DFT results

* La2ICl5 in Pm, monoclinic: r²SCAN+rVV10 nearest-neighbour La–Cl distance 2.88 Å, nearest-neighbour La–I distance 3.29 Å
* ZrGe2F8 in C2/m, monoclinic: r²SCAN+rVV10 nearest-neighbour Ge–F distance 1.83 Å, nearest-neighbour Zr–F distance 2.01 Å
* Sc6PtP2Se3 in C2/m, monoclinic: r²SCAN nearest-neighbour Sc–P distance 2.62 Å, nearest-neighbour Sc–Pt distance 2.65 Å, nearest-neighbour Sc–Se distance 2.73 Å
* ZrAu2Zn in Fm-3m, cubic: r²SCAN nearest-neighbour Au–Zn distance 2.85 Å, nearest-neighbour Zr–Au distance 2.85 Å
* La6Ag2In in Immm, orthorhombic: r²SCAN first-neighbor distance r(Ag–Ag) 2.77 Å, nearest-neighbour La–Ag distance 3.08 Å, nearest-neighbour La–In distance 3.37 Å
* Ta3Mo in Immm: r²SCAN nearest-neighbour Ta–Mo distance 2.74 Å
* Zr4SnGe in P4/mcc, tetragonal: r²SCAN first-neighbor distance r(Ge–Ge) 2.79 Å, first-neighbor distance r(Sn–Sn) 2.79 Å, nearest-neighbour Zr–Ge distance 2.86 Å
* Na2UO3 in C2/m, monoclinic: r²SCAN+U nearest-neighbour U–O distance 2.26 Å, nearest-neighbour Na–O distance 2.41 Å